According to r²SCAN+rVV10 with HSE06 band edges, Tl (0001)/SrMoO$_4$ (001) has a barrier height Φ$_{Bn}$ of 0.70 eV.

According to r²SCAN+rVV10 with HSE06 band edges, a β-W (111) contact to Mg$_2$Sn (111) (remark: this method failed a lab check: a barrier's change between two metals on one substrate) has a barrier height Φ$_{Bn}$ of 0.22 eV and a barrier height Φ$_{Bp}$ of -0.18 eV.

At the r²SCAN with HSE06 band edges level, the Y$_3$Si$_5$/Si (110) metal-semiconductor junction, with Sb segregation (remark: this method failed its lab check) shows a barrier height Φ$_{Bn}$ of 0.31 eV and a barrier height Φ$_{Bp}$ of 0.80 eV.

According to r²SCAN with HSE06 band edges, the NbRh/InAlP$_2$ (001) metal-semiconductor junction (remark: this method failed its lab check) has a barrier height Φ$_{Bn}$ of 1.01 eV and a barrier height Φ$_{Bp}$ of 1.22 eV.